crystal & symmetry & system & method & formation enthalpy [eV atom⁻¹] \\
\hline
AlCoCuTi & #25 & - & r2SCAN meta-GGA & -0.16 \\
PtBiTe & P213 & - & PET-MAD-S 1.6 (machine-learned potential) & -0.38 \\
Se$_{5}$Te$_{4}$ & #1 & - & PBE+D4 & 0.00 \\
Pt$_{3}$SSe$_{5}$ & #8 & 2D form, thickness 1 layer & PBE+D3(BJ) & -0.23 \\
Cd$_{3}$Th & #194 & - & r2SCAN meta-GGA & -0.19 \\
LaO$_{3}$Y & #156 & - & MACE-MPA-0 (machine-learned potential) & -3.60 \\
Ge$_{2}$LiN$_{6}$NaSi$_{2}$ & #8 & - & DFT (PBE) & -0.64 \\
AgInNi$_{2}$ & #187 & - & PET-OMat-S (machine-learned potential) & 0.08 \\